Calculated properties

## Mg-V co-doped h-BN-like AlN (8.33% Mg, 4.17% V of cation sites), constrained to be planar, unstressed, disorder represented by a single Al42Mg4V2N48 quasirandom cell
PBEsol results
remark: not checked against measurements
a-axis length: 3.322 Å
cell length c: 4.164 Å

## monoclinic HfO2 [P21/c], C on O's site next to Zr on Hf's site, charge -1, spin 1/2, on the O site with 4 Hf at a mean 2.20 Å, about C1 symmetry, nucleus: O with 4 Hf at 2.13 to 2.28 Å, 2.66 Å from the atom with the most spin
HSE06 results
remark: this charge is never the stable one
isotropic hyperfine parameter a for ¹⁷O: -8.89 MHz
anisotropic part b of the ¹⁷O hyperfine interaction (A∥ = a_iso + 2b): -4.65 MHz
¹⁷O quadrupolar coupling constant CQ: -0.80 MHz
η: 0.55
Voronoi spin population of the atom: 0.027 electrons
net s-electron spin within the atom's projector augmented-wave sphere: 0.001 electrons

## RuAl [Pm-3m], I trapped at a vacancy of Al, I coordination: 8 Ru + 6 Al
r²SCAN results
I vibrational energy ħω (lowest of three modes, frozen host lattice): 24 meV
ħω_2 of I in the frozen host (ω1 ≤ ω2 ≤ ω3): 24 meV
highest vibrational mode energy ħω of I (host atoms fixed): 24 meV

## bare m-ZrO2(-111) surface, Si atom (in CH3Cl2Si; bonded to C and 2 Cl, and to O of the surface) of reacted SiMeCl3 (split into CH3Cl2Si (on O and Zr) and Cl (on Zr)), adsorbate coverage of 0.75 per nm²
PBEsol ΔSCF on r2SCAN+rVV10 geometries results
remark: not checked against measurements; other products may be lower
core-level Si 2p3/2 binding-energy shift (relative to Si bonded to C and 3 Cl in gaseous SiMeCl3): -1.14 eV

## β-Si3N4(0001) with 6.0 NH2 and 6.0 NH per nm², reaction N-Zr(NMe2)3* + N2H4 → N-Zr(NMe2)2(NHNH2)* + HNMe2 (co-reactant's ligand exchange; following N-H* + Zr(NMe2)4 → N-Zr(NMe2)3* + HNMe2; the grafted Zr is bonded to one NH and one NH2 of the surface), 1.50 nm² cell
HSE06-D3(BJ)//r2SCAN+rVV10 with a ωB97M-V cluster correction results
remark: r2SCAN+rVV10 missed its lab check on barriers
energy barrier relative to the adsorbed reactants: 1.21 eV
E(TS) − E(separated reactants): 0.35 eV
reverse barrier from the adsorbed products: 0.54 eV

## Mo diffusion along the Σ7 (21-30)[0001] symmetric tilt grain boundary in hcp Ru
r²SCAN results
remark: this method missed its lab check; may depend on the cell's width
Mo interstitial(cy) migration barrier along [0001]: 1.27 eV
Mo interstitial(cy) migration barrier along [4-510]: 3.69 eV

## SiMe2(NMe2)2 adsorbed on fluorinated bixbyite In2O3(111), with 3.4 bridging F per nm², intact molecule, surface coverage 0.56 nm^-2
r2SCAN+rVV10 results
remark: a bond of the surface opens
net Bader charge of the adsorbate: 0.19 e
change in vacuum level on adsorption: -0.95 eV

## decomposition of chemisorbed or physisorbed CH3 to surface-bound CH2 and H on Co/Si-terminated CoSi2(110)
RPBE//rev-vdW-DF2 results
remark: not checked against measurements
reaction energy with each species adsorbed separately: 0.07 eV